Crystal; Symmetry; System; Functional; Remark; Result
MnAl (001) surface; P4/nmm, No. 129; -; PBE; -; work function 3.32 eV
ThNi₂Sb₂; P4/nmm, No. 129; -; r2SCAN; -; formation energy -0.62 eV per atom
solid solution of 40 mol% AlSb in GaSb, Be-doped at a level of 10^19.87 cm⁻³, grown under hydrogen (10^−3 bar, 700 °C, anion share 0.92) and thermally annealed at 350 °C; -; -; our DFT code (r²SCAN); -; "log10 of the holes per cm³ 19.87; acceptor level 0.0177 eV; log10 of the solubility per cm³ 20.50; supersaturation -0.345 eV"
CuInSe₂:Zn ([Zn] = 10^18 cm⁻³, growth temperature 400 °C, anion share 1, Cu share 1); -; -; HSE with 33% exact exchange; -; acceptor level 0.0386 eV
Cu₂O:Li (N_Li = 10^19.6 cm⁻³, T_growth = 600 °C, anion share = 0.65); -; -; VASP (PBEsol with hybrid band edges); -; "acceptor level 0.145 eV; log10 of the solubility per cm³ 20.43; supersaturation -0.144 eV"
ATO-type SiO2 at 390 K and 4 bar; -; 20% Xe in Kr, emptied to 0.02 bar; VASP (PBE-TS); -; working capacity 0.684 mmol/g
Pb solute in Ag under −0.8 GPa at T = 100 °C; -; -; our DFT code (LDA); positive pressure is hydrostatic tension; "solute-vacancy binding energy 0.443 eV; exchange barrier 0.385 eV; solute's relaxation volume 9.65 Å³; log10 of the solute's D in cm²/s -23.71"
V2MoO8; Pmn21; -; HSE06; -; calculated band gap 2.61 eV
Si: silicon with 2 B, 1 F and 1 H added, and 1 Si removed, in charge state −1, structure 3e340c; -; -; our DFT code (PBEsol); -; energy from the start -1.37 eV
Ba₃Pd₂Au₂; Immm, No. 71; -; r2SCAN; -; volume 30.0 Å³ per atom
Ca₂(PF₆)₂ClF; P1̄, No. 2; -; r2SCAN; -; net magnetic moment 0.00 μB per atom
KNO₂; Imm2, No. 44; -; r2SCAN; -; net magnetic moment 0.00 μB per atom